DFT results

MgZrAgZn in F-43m was studied in r2SCAN meta-GGA, where its electrons per atom (filled shells, Zr 4d) equals 3.7, its band centre from the Fermi level (filled shells, Zr 4d) equals -2.08 eV, its electrons per atom (filled shells, Ag 4d) equals 9.7, its band centre from the Fermi level (filled shells, Ag 4d) equals -5.67 eV, its electrons per atom (filled shells, Zn 3d) equals 9.9 and its band centre from the Fermi level (filled shells, Zn 3d) equals -7.56 eV.
Ca2CeN2 in R-3m was studied in r2SCAN+rVV10, where its quadrupole coupling size (N) equals 0.295 MHz and its highest NQR line (N) equals 0.221 MHz.
BaCa2Pd9 in R-3m was studied in r2SCAN meta-GGA, where its shear modulus equals 37.4 GPa, its Young's modulus equals 101 GPa, its Poisson ratio equals 0.35, its density equals 8.58 g/cm³, its hydrostatic bulk modulus equals 109 GPa and its universal anisotropy index equals 0.33.
Within r2SCAN shifted to the HSE06 gap, BaCu2SiSeS3 in P1 is found to have an onset of direct absorption at 1 per μm of 3.01 eV, a calculated onset above band gap of 0.24 eV, an onset of direct absorption at 10 per μm of 3.76 eV, a direct absorption at 589 nm of 0.00 per μm and an efficiency of an ideal solar cell 0.5 μm thick by direct absorption of 4.2 %.
Within r2SCAN meta-GGA, K2PdH4 in I4/mmm is found to have an electron effective mass of 0.85 m_e.
La5Mg in P-62m was studied in r2SCAN meta-GGA, where its shear modulus equals 12.6 GPa, its Young's modulus equals 32.4 GPa, its Poisson ratio equals 0.29, its density equals 5.72 g/cm³, its hydrostatic bulk modulus equals 25.5 GPa and its universal anisotropy index equals 0.12.
Within r2SCAN+rVV10, ordered IrSBr0.5Cl0.5 in Pmm2 is found to have an electron mass within layers of 0.14 m_e, an electron density of states mass of 2.1 m_e, an effective density of conduction states at 300 K of 7.8e+19 per cm³, a distance to the next conduction band of 0.00 eV, a hole mass of 0.18 m_e and a hole mass within layers of 0.13 m_e.
MnPuCl5 in C2/c was studied in r2SCAN+U+rVV10, where its electron mass (along [101]) equals 5.9 m_e and its electron mass (along b) equals 48 m_e.
BiO2 in C2/c was studied in r2SCAN meta-GGA, where its elastic constant (C44) equals 69.1 GPa, its elastic constant (C55) equals 58.5 GPa, its elastic constant (C66) equals 37.2 GPa, its elastic constant (C15) equals -27.2 GPa, its elastic constant (C25) equals -1.4 GPa and its elastic constant (C35) equals -42.8 GPa.
Ni4AlGe in Pmc21 was studied in r2SCAN meta-GGA, where its formation energy equals -0.39 eV/atom.
Within r2SCAN+rVV10, (H3O)In(HPO3)2 in P63mc is found to have an electrons per atom (filled shells, In 5s) of 0.5, a band centre from the valence band top (filled shells, In 5s) of -6.93 eV, an electrons per atom (filled shells, In 5p) of 0.8, a band centre from the valence band top (filled shells, In 5p) of -4.89 eV, an electrons per atom (filled shells, H 1s) of 0.6 and a band centre from the valence band top (filled shells, H 1s) of -6.08 eV.
Within r2SCAN meta-GGA, LiMgPdSn-type VFeCoSi is found to have an absorption of a small sphere in water (400 to 700 nm) of 5.7 μm²/μm³ and an absorption of a small sphere in water (700 to 1350 nm) of 2.3 μm²/μm³.